[DFT-r2SCAN] W4Ta (space group I4/m, no. 87): density of states within about 0.2 eV of the Fermi level = 0.346 states/eV per atom
[DFT-PBEsol] Au4AgSr2Sb3 (space group P-4m2, no. 115), lattice fixed to that of Ba2AgAu4Sb3: density of states within about 0.2 eV of the Fermi level = 0.309 states/eV per atom
[DFT (LDA)] AlWNbTi (space group P4mm, no. 99): density of states within about 0.2 eV of the Fermi level = 0.538 states/eV per atom, mean Fermi velocity = 2.873 10⁵ m/s
[rSCAN] Ti2LiAs3 (space group P-4m2, no. 115): density of states within about 0.2 eV of the Fermi level = 0.391 states/eV per atom
[r2SCAN+SOC] L21 AlCu2Ti: density of states within about 0.2 eV of the Fermi level = 0.406 states/eV per atom, mean Fermi velocity = 5.193 10⁵ m/s
[DFT-PBEsol] Zn3HfIn2 (space group P4/mmm, no. 123): density of states within about 0.2 eV of the Fermi level = 0.378 states/eV per atom
[DFT-PBEsol] Fe7Mn (space group Fm-3m, no. 225), lattice fixed to that of MnNi7 (remark: doubtful): density of states within about 0.2 eV of the Fermi level = 1.131 states/eV per atom, spin polarisation near the Fermi level = -17.29 %, largest spin moment on one atom = 2.436 μB
[TM] MgRhGa (space group P-62m): density of states within about 0.2 eV of the Fermi level = 0.382 states/eV per atom
[BEEF-vdW] Zr3Se4Te2 (space group P-3m1, no. 164): density of states within about 0.2 eV of the Fermi level = 0.224 states/eV per atom
[DFT-PBEsol] Mn2PtGe (space group P4/mmm), -3.6% uniaxial strain along [100], other dimensions held: density of states within about 0.2 eV of the Fermi level = 0.711 states/eV per atom, mean Fermi velocity = 2.829 10⁵ m/s, spin polarisation near the Fermi level = -18.84 %, largest spin moment on one atom = 2.464 μB, energy relative to the unstrained cell = 14.44 meV/atom, uniaxial stress, positive in tension = -10.19 GPa
[DFT-PBEsol] Nb2HfCN2 (space group Immm, no. 71): density of states within about 0.2 eV of the Fermi level = 0.403 states/eV per atom, Drude plasma energy (mean over directions) = 7.543 eV, resistivity times mean free path, ρλ (mean over directions) = 6.827 10⁻¹⁶ Ω m², Poisson's ratio (Hill average) = 0.289, longitudinal speed of sound in a polycrystal = 6.952 km/s, transverse speed of sound in a polycrystal = 3.786 km/s
[DFT-r2SCAN] GaTi2Sb3 (space group P-4m2, no. 115): density of states within about 0.2 eV of the Fermi level = 0.436 states/eV per atom
[DFT-HSE06] elemental barium (space group Im-3m, no. 229), (001) plane strained biaxially by +3%: density of states within about 0.2 eV of the Fermi level = 1.131 states/eV per atom, mean Fermi velocity = 3.880 10⁵ m/s, energy relative to the unstrained cell = 4.060 meV/atom, mean in-plane stress, positive in tension = 0.315 GPa
[DFT-HSE06] InScHf (space group P4/nmm, no. 129): density of states within about 0.2 eV of the Fermi level = 0.656 states/eV per atom
[r2SCAN+rVV10] Ni6Y2B (space group Fm-3m, no. 225): density of states within about 0.2 eV of the Fermi level = 0.685 states/eV per atom
[DFT-PBEsol] CuZrHf (space group P4/mmm, no. 123) (remark: doubtful: the average over energy may be far from the value at the Fermi level itself, and can even change the other way): density of states within about 0.2 eV of the Fermi level = 0.563 states/eV per atom